| formula | space group | system | functional | remark | ¹⁷⁷Hf Fermi contact hyperfine interaction [MHz] | ¹⁷⁷Hf anisotropic hyperfine parameter b (A∥ = a + 2b) [MHz] |
|---|---|---|---|---|---|---|
| HfO<sub>2</sub> (hafnium oxide) | Pca2<sub>1</sub> | O vacancy neighboring Mg substituting for Hf (V<sub>O</sub>–Mg<sub>Hf</sub>), charge +1, spin 1/2, on the O site with 3 Hf at a mean 2.10 Å, about C1 symmetry, nucleus: Hf with 7 O at 2.04 to 2.24 Å, 2.24 Å from the atom with the most spin | PBEsol on HSE06 geometries | this charge is never the stable one; the electron may be partly the host's own; the isotropic part lacks core polarization | -12.8 | -0.42 |